First-principles data

Within r2SCAN+rVV10, a (201̄) slab of Cu₂CdGeTeSe₃ [Cm] (outermost layer CdSe₂, subsurface Ge and, on the other side, outermost layer Te, subsurface 2 Cu) is found to have a mean surface energy of 0.58 J/m² and a mean tensile surface stress averaged over directions of 0.8 N/m. Within r2SCAN+rVV10 with HSE06 band edges, the point defect Vac_In in InGeSe [R3̄m] (in the growth regime where the defect forms most readily) (remark: further charges may be stable) is found to have a formation energy with Fermi level at valence band top (charge 0) of 2.38 eV, a formation energy with Fermi level at valence band top (charge -1) of 2.40 eV, a formation energy with Fermi level at valence band top (charge -2) of 3.30 eV and a formation energy with Fermi level at valence band top (charge -3) of 4.11 eV. Within r2SCAN+U, a (100) slab of Mg₂NiTa₂O₈ [C2/c] (outermost layer Mg, subsurface O, from the bulk band edges) is found to have an electron affinity of 2.02 eV. Within r2SCAN+rVV10 with HSE06 band edges, the point defect Vac_Se in AgCd₂InSe₄ [I4̄2m] (in the growth regime where the defect forms most readily) (remark: further charges may be stable) is found to have a formation energy with Fermi level at valence band top (charge +2) of 1.11 eV and a formation energy with Fermi level at valence band top (charge 0) of 2.06 eV. The point defect Vac_Se in La₂O₂Se [P3̄m1] was studied in HSE06, where its transition level above valence band (+2/+1) equals 1.88 eV, its transition level below conduction band (+2/+1) equals 1.51 eV, its transition level above valence band (+1/0) equals 2.88 eV and its transition level below conduction band (+1/0) equals 0.50 eV. Within r²SCAN, the (001) surface of Cu2ZnSiSe3S [Cm] (ending in half a plane of Cu over 2 Se and, on the other side, ending in half a plane of Cu over SeS) is found to have a mean surface energy of 0.41 J/m² and a mean tensile surface stress averaged over directions of -0.1 N/m. Within HSE06, a (201̄) slab of BeSnAsP [Cc] (outermost layer As, subsurface Be, from the bulk band edges) is found to have an electron affinity of 3.82 eV. Within r2SCAN+rVV10, β′-As₂Te₃ is found to have a nearest neighbours (As–Te) of 2.72 Å. Within r2SCAN with HSE06 band edges, interstitial F in CsBiF6 [R-3] is found to have a transition level above valence band (+1/0) of 1.46 eV, a transition level below conduction band (+1/0) of 3.93 eV, a transition level above valence band (0/-1) of 3.23 eV and a transition level below conduction band (0/-1) of 2.17 eV. The point defect Vac_Ga in Ga₂SbAs [I4̄2d] (in the growth regime where the defect forms most readily) was studied in r2SCAN+rVV10 with HSE06 band edges, where its formation energy with Fermi level at valence band top (charge -2) equals 3.11 eV and its formation energy with Fermi level at valence band top (charge -3) equals 3.72 eV. Within HSE06, the (10-11) surface of La2CoFeO6 [R-3] (ending in half a plane of Co over O, from the bulk band edges) is found to have an electron affinity of 2.04 eV. Within r2SCAN with HSE06 band edges, the point defect F_O in Ga₄SnO₇ [Pmn2₁] (Wyckoff position 4b at (0.14, 0.18, 0.65), most favourable chemical potential limit for the defect) is found to have a formation energy with Fermi level in mid gap of 0.16 eV. Within r²SCAN, Sc₂N [R3̄m] is found to have an energy of formation of -1.42 eV/atom. Cl on O's site in BaY2Si2O7F2 [P-1] (site 2i at 0.29 0.55 0.64) was studied in r2SCAN with HSE06 band edges (remark: further charges may be stable), where its transition level above valence band (+1/-1) equals 4.92 eV and its transition level below conduction band (+1/-1) equals 2.01 eV. A (101) slab of LaRh₃Si₂ [Imma] (outermost layer half a plane of Rh, subsurface 2 Si) was studied in r²SCAN, where its work function equals 4.17 eV. A (101̄) slab of La₂ScRhO₆ [P2₁/c] (outermost layer 2 O, subsurface O) was studied in r²SCAN, where its outer atoms move out from slab middle (O) equals -0.27 Å. Within HSE06, Al on Be's site in MgBeS2 [I-42d] (remark: further charges may be stable) is found to have a transition level above valence band (+1/-1) of 4.07 eV and a transition level below conduction band (+1/-1) of 0.11 eV. A neutral S vacancy in orthorhombic SiS2 [Ibam] (S-rich) was studied in r2SCAN+rVV10, where its defect formation energy equals 2.63 eV. Within HSE06, the (110) surface of chalcopyrite AgGaSe2 [I-42d] (ending in Se over AgGa, from the bulk band edges) is found to have an ionization energy of 6.01 eV. Within r2SCAN with HSE06 band edges, the point defect Agᵢ in AgZnPO₄ [P2₁] (atomic chemical potentials pinned by the products of host decomposition) is found to have a formation energy with Fermi level in mid gap of 1.07 eV. Within r2SCAN+rVV10 with HSE06 band edges, Mg on In's site in BiInS3 [Pnma] is found to have a transition level above valence band (+1/-1) of 0.51 eV and a transition level below conduction band (+1/-1) of 1.67 eV. Vac_In–Mo_In in bixbyite In₂O₃ [Ia3̄] was studied in r²SCAN, where its metastable transition level above valence band (+2/+1) equals 0.28 eV and its metastable transition level above valence band (+1/0) equals 0.38 eV. Within r²SCAN, the neutral point defect Vac_B in BaB₂S₄ [Cc] (4a site (0.31, 0.13, 0.59), B-rich conditions) is found to have a defect formation energy of 3.08 eV. A (011̄) slab of γ-CuMoO₄ (outermost layer 3 O, subsurface O) was studied in r²SCAN, where its outer atoms move out from slab middle (O) equals -0.06 Å.